DFT results

H3PO4-assisted hydrolysis of the Si-Cl bond of Si(SiH3)3-Cl (cluster model of halogen-etched Si) in water, 1 M etchant, 3 more waters treated explicitly, associative channel by B3LYP-D4/C-PCM (remark: this method missed its lab check) → Gibbs free energy rise ΔG (25 °C, between the two barrier-defining points of ωB97M-V) 47.3 kJ mol⁻¹
gas-phase dissociative electron attachment e⁻ + SiH2(NsBu2) → SiH2 + NsBu2⁻ by ωB97M-V//ωB97X-D3(BJ) (remark: not checked against measurements) → reaction threshold energy from thermochemistry at 0 K 1.94 eV
methylated amorphous SiO2 (a model of SiOCH), with 2.8 Si-CH3 and 1.4 OH per nm², H2 adsorbed on a full inhibitor layer of acetic acid (bound by AcOH + OH* → C2H3O2* + H2O; 0.7 per nm²), 1.45 nm² cell, gas at 10 Pa by transition-state theory on rev-vdW-DF2//r2SCAN+rVV10 (remark: r2SCAN+rVV10 missed its lab check on layers' densities and losses; one patch of a glass that a learned potential made; the slab may have a lower form) → log10 of the equilibrium fractional coverage of the molecular (non-dissociated) precursor state at 250 °C, ignoring its reactions -7.3
HF2⁻-induced splitting of SiH(GeH3)F-GeH3 (SiGe model cluster) at its Si–Ge bond under aqueous conditions, 1 M etchant, 3 more waters treated explicitly, associative channel by ωB97M-V/SMD//B3LYP-D4 (remark: this method missed its lab check) → ΔGPC relative to isolated reactants (T = 25 °C) -99.1 kJ mol⁻¹
bare Pt(111), tricarbonyl(trimethylenemethane)ruthenium adsorbed on a full inhibitor layer of aniline (bound by aniline → aniline*; 1.8 per nm²), less one molecule per cell,, 1.67 nm² cell, gas at 10 Pa by transition-state theory on r2SCAN+rVV10 (remark: not checked against measurements; with estimated vibrations) → log10 of the equilibrium fractional coverage of the molecular (non-dissociated) precursor state at 250 °C, ignoring its reactions 0.0
an isolated pair of neutral Ca and Cr atoms, lowest electronic state found, spin-unrestricted by scalar-relativistic r2SCAN → number of excess majority-spin electrons at a distance of 1.6 Å 4, number of excess majority-spin electrons at a distance of 2.2 Å 6, number of excess majority-spin electrons at a distance of 2.4 Å 6, number of excess majority-spin electrons at a distance of 2.6 Å 6
lacunar spinel GaTa4Se8, r2SCAN-relaxed structure by DFT (PBEsol) → average Fermi velocity 1.59 ×10⁵ m/s
C15 Al2Sc by DFT (PBEsol) (remark: not checked against measurements) → ρλ at constant λ 13.8 ×10⁻¹⁶ Ω m²
the gas-phase reaction SiF2(CH3)2 → C2H6 + SiF2 by ωB97M(2)//PBE0-D3(BJ) (remark: not checked against measurements) → ΔH_298K of reaction 204.4 kJ mol⁻¹
gaseous Ru(NH2), name: amidoruthenium by PBE0-D3(BJ)//ωB97X-D3(BJ) (remark: not checked against measurements; a ground state's spin is unsure) → EA_ad 0.71 eV, negative-ion vertical detachment energy 0.74 eV
V_N in an a-SiO2 stack with TiN(001) electrodes on both sides and 1.7 excess O/nm², interface 1, first electrode layer from the oxide, 5 titanium neighbours, N = 8.6×10¹³ cm⁻² by r2SCAN meta-GGA (remark: one site in one model; only its sign was checked against measurements) → electron barrier shift (positive for an increase in effective work function) -0.02 eV
amorphous In2O3, O atom (bonded to 4 In; 3.63 Å from the defect) at interstitial H (charge -1; as a hydroxyl; nearest metals In at 2.6 Å, In at 2.7 Å, In at 3.0 Å, In at 3.1 Å and In at 3.2 Å) by r2SCAN meta-GGA (remark: not checked against measurements; a learned potential made the glass; it may ionize in a larger cell; metals trap two of the electrons, and in HSE06 such forms are almost never as stable as charge +1; includes a lasting rearrangement of the glass; without the cell's charged background, about 0.2 eV higher per unit of positive charge; with the core hole its sign may differ) → initial-state chemical shift of the O 1s binding energy from its mean in the defect-free film 0.07 eV, initial-state oxygen 1s core-electron binding energy minus that of the same atom without the defect 0.10 eV
p(2×2) asymmetric-dimer reconstruction of clean Si(100), F atom (bonded to Si of the surface; one of 3 alike) of reacted SF4 (split into FS (on Si) and 3 × F (on Si)), adsorption density 0.85 nm⁻² by r2SCAN ΔSCF on r2SCAN+rVV10 geometries (remark: not checked against measurements; other products may be lower) → shift in fluorine 1s binding energy from the average for nonequivalent fluorine atoms bonded to sulfur in SF4 vapor -3.55 eV, initial-state part of the F 1s shift (relative to F bonded to S in gaseous SF4, the mean over its unlike such atoms) -1.51 eV, final-state (screening) part of the F 1s shift (relative to F bonded to S in gaseous SF4, the mean over its unlike such atoms) -2.04 eV
B on the Si site at the coincidence interface between tetragonal MoSi2(110) and Ta-terminated TaN(0001) in the WC structure, areal solute density 1/0.71 nm⁻², commensurate 4:9 surface cells, θ = 0.1°, ε(TaN) = 2.8%, 2.5% by RPBE (remark: the same calculation in r2SCAN missed its lab check; an idealized interface, with no sites tried inside the TaN; the conductor would break within itself first) → ΔW_sep per solute atom (Rice-Wang), solute on the MoSi2 fracture surface, negative for embrittlement 0.80 eV
amorphous Ta2O5 surface with an OH density of 4.7 nm⁻², reaction O-H* + RuCp2 → O-Ru(C5H5)* + CpH (RuCp2 = bis(cyclopentadienyl)ruthenium), at a gas pressure of 10 Pa, in a 1.27 nm² simulation cell by transition-state theory on rev-vdW-DF2//r2SCAN+rVV10 (remark: this method missed its lab check on sticking probabilities; one patch of a glass that a learned potential made; the slab has a lower form) → log10 of the net turnover frequency in s⁻¹ at 150 °C, neglecting competing reactions -10.5, log10 of the net turnover frequency in s⁻¹ at 250 °C, neglecting competing reactions -7.6, log10 of the net turnover frequency in s⁻¹ at 350 °C, neglecting competing reactions -5.7, log10 of the net turnover frequency in s⁻¹ at 450 °C, neglecting competing reactions -4.4
amorphous Al2O3 surface with an OH density of 7.2 nm⁻², AsH3 adsorbed, at a gas pressure of 10 Pa, in a 1.11 nm² simulation cell by transition-state theory on optB88-vdW//r2SCAN+rVV10 (remark: not checked against measurements; one patch of a glass that a learned potential made; the slab has a lower form) → log10 of the equilibrium fractional coverage of the molecular (non-dissociated) precursor state at 250 °C, ignoring its reactions -7.6